Computed values

tetragonal AgIn2SbTe2 (#119) by DFT-r2SCAN -> formation energy -0.3 eV per atom
orthorhombic HfTaMn (#74) by DFT-r2SCAN -> formation energy -0.1 eV per atom
tetragonal Ba2ZnGe2S7 (#113) by r2SCAN+rVV10 -> formation energy -1.3 eV per atom
monoclinic Na2ReO3 (#11) by r2SCAN+rVV10 -> formation energy -1.8 eV per atom
Mn11Sb8 (Pmn21) by DFT-r2SCAN -> formation energy 0.0 eV per atom
K2CeMnO4 (P2/m) by r2SCAN+U -> formation energy -2.5 eV per atom
(NH4)8Ti(TeBr6)3Br6 (Pm-3m) by HSE06+D3 -> formation energy -0.6 eV per atom
hexagonal TcIr3 (#194) by DFT-r2SCAN -> formation energy -0.2 eV per atom
orthorhombic NiPdPtGe (#69) by DFT-r2SCAN -> formation energy -0.3 eV per atom
trigonal Sr2ZrN2 (#164) by r2SCAN+rVV10 -> formation energy -1.2 eV per atom
Mn4As3 (C2/m) by DFT-r2SCAN -> formation energy -0.4 eV per atom
La3PaO7 (Cmcm) by DFT-HSE06 -> formation energy -3.7 eV per atom
monoclinic Pd6Ag3Ge (#12) by DFT-r2SCAN -> formation energy -0.2 eV per atom
MnBe15Sn16P32 (P-4) by DFT-r2SCAN -> formation energy -0.3 eV per atom
Sc2SbS (R-3m) by DFT-r2SCAN -> formation energy -1.6 eV per atom
LiNb18Ga11 (C2) by DFT-r2SCAN -> formation energy -0.4 eV per atom